First-principles data

the reaction MoO2(acac)2* + O* → MoO2(CH3C(O)CHC(CH2)O)(acac)* + OH* on Mo(321), acac: acetylacetonate by harmonic transition-state theory on RPBE//rev-vdW-DF2 (remark: the barrier may be far too high, as the path may not begin at the reactant's lowest pose) → log10 of the forward rate constant in s⁻¹ (200 °C, per site at unit coverages) -6.7, log10 of the forward rate constant in s⁻¹ (300 °C, per site at unit coverages) -3.3, log10 of the forward rate constant in s⁻¹ (400 °C, per site at unit coverages) -0.9, log10 of the backward rate constant in s⁻¹ (300 °C, per site at unit coverages) -4.4
gas-phase reaction Si(CH3)3(OCH3) + Si(NH2)(OSiH3)3 → Si(CH3)3(NH2) + Si(OCH3)(OSiH3)3, second reactant: a molecular model of an amino group on oxide; surface modeled: silicon oxynitride by ωB97M-V//ωB97X-D3(BJ) (remark: not checked against measurements) → reaction enthalpy at 298 K 2.8 kJ/mol, Gibbs energy of reaction at 100 °C and 1 bar 1.4 kJ/mol, Gibbs energy of reaction at 200 °C and 1 bar 1.3 kJ/mol, Gibbs energy of reaction at 300 °C and 1 bar 1.3 kJ/mol, Gibbs energy of reaction at 400 °C and 1 bar 1.3 kJ/mol
otherwise unpassivated Si(001)-2×1 surface, band of the bend of SiH bonded to Ge and two Si (2 modes per cell) at the reacting site before the step H* + H* → H2(g) (at the two atoms of one dimer (Si-H and Ge-H)), A_cell = 2.4 nm² by PBEsol (remark: not checked against measurements; rough, from few k-points) → infrared intensity (per cell, summed over both in-plane directions) 980 km/mol
filled beta-Mn-type Mo3Pd2N, r2SCAN-relaxed structure by r2SCAN + SOC + Boltzmann transport with a constant relaxation time (remark: the same calculation in r2SCAN missed its lab check on Hall coefficients for a constant mean free path; the mean Hall coefficient's sign depends on the scattering that is assumed) → ordinary weak-field Hall coefficient at 295 K (negative if electron-like) -2.33 ×10⁻¹⁰ m³/C
IrAl in Pm-3m, substitutional Ni impurity at the Ir site by r2SCAN + defect scattering theory (remark: not checked against measurements; may not be converged with the cell's size; spin-orbit coupling would change it; it's magnetic in only some functionals) → residual resistivity in the dilute limit 9.67 μΩ cm per at.%
Mo at the Σ5 (210)[001] symmetric tilt grain boundary in fcc Rh, one solute atom per 0.81 nm² by r²SCAN (remark: not checked against measurements; the host has moments that may be an artifact) → free-surface segregation energy from a substitutional site in bulk Rh (negative if bound) (solute left where the cleavage finds it) 0.27 eV
sinoite (Si2N2O), substitutional Sn impurity at the Si site, total spin moment of 1 μB in the -1 charge state and 0 μB in the -2 charge state by r2SCAN + one-dimensional multiphonon theory with HSE06 coupling (remark: one charge is never the lowest (negative U); one vibration describes it poorly; such values missed their lab check badly, and real capture can be far faster) → direct multiphonon capture cross-section at 300 K (electron capture at charge -1) 8.1e-18 cm²
dissociative ionization of gaseous C6F14 into CF3CF2CF2CF2CF2CF2 + F⁺ + 2 e⁻ by electron impact, parent molecule: perfluorohexane by ωB97M-V//ωB97X-D3(BJ) → thermochemical threshold energy at 0 K 22.74 eV
the gas-phase reaction HN(CH3)2 + Si(OH)(OSiH3)3 → H2O + Si(OSiH3)3(N(CH3)2), second reactant: a molecular model of a lone silanol; surface modeled: silica by ωB97X-D3(BJ) → reaction entropy at 298 K and 1 bar -28.0 J/(mol K), zero-point contribution to the reaction enthalpy -6.2 kJ/mol
a-In–Ga–Zn–O with cation ratio In:Ga:Zn = 5:1:3, In atom (bonded to 6 O; 2.94 Å from the defect) at interstitial H (charge -1; as H on metal; nearest metals Zn at 1.6 Å, Zn at 1.7 Å, Zn at 2.9 Å, In at 2.9 Å and Ga at 3.0 Å) by r²SCAN (remark: such values missed their lab check, which had only other elements; a learned potential made the glass; usually not the lowest form at this charge) → quadrupole coupling C_Q of ¹¹⁵In 190 MHz, field-gradient asymmetry η 0.52
bare (101)-oriented anatase TiO2 substrate, ordered monolayer of the phosphonic acid C8H19O3P (R-PO(OH)2 → RPO3H* + H*, R = octyl, H* on a surface anion) by BEEF-vdW on rev-vdW-DF2 geometries (remark: not checked against measurements; a small difference, which magnifies errors; at one density or more, protons moved, so the layer isn't quite the equation's product) → reaction energy per added molecule (on going from 3.45 to 5.17 per nm², negative if favourable) -0.9 eV
CH2C(CH)CH2* on Si-terminated t-WSi2(112) by rev-vdW-DF2 (remark: this method missed its lab check) → formation energy (against CH4(g) and H2(g)) 3.30 eV
wurtzite GaN, pair made of a vacant Ga site and a substitutional Sn impurity at the Ga site, total spin moment of 2 μB in the 0 charge state and 1 μB in the -1 charge state by r2SCAN + one-dimensional multiphonon theory with HSE06 coupling (remark: the carrier moves to other atoms on the way, and a lower barrier may exist; from an extrapolated curve; other routes probably dominate; such values missed their lab check badly, and real capture can be far faster) → direct multiphonon capture cross-section at 300 K (electron capture at charge 0) 5.7e-24 cm²
amorphous In-Ga-O with In:Ga = 3:1, In atom (bonded to 5 O; 3.74 Å from the defect) at an O vacancy (charge 0; the missing O was bonded to 2 In and 1 Ga; nearest metals Ga at 1.6 Å, In at 2.2 Å, In at 2.6 Å, Ga at 3.0 Å and In at 3.6 Å) by LAK on r2SCAN geometries (remark: such values missed their lab check, which had only other elements; a learned potential made the glass; the sign means little, as η is near 1) → quadrupole coupling C_Q of ¹¹⁵In -328 MHz
homolytic Mn–allyl bond cleavage in gas-phase Mn(allyl) by PBE0-D3(BJ)//ωB97X-D3(BJ) (remark: not checked against measurements) → bond dissociation energy at 0 K 1.28 eV
the reaction SiBr2CH3* → CH3* + SiBr2* on Si-terminated Mo3Si(110) by r2SCAN+rVV10//rev-vdW-DF2 (remark: the same calculation in rev-vdW-DF2 missed its lab check) → activation barrier from the adsorbed reactant 1.28 eV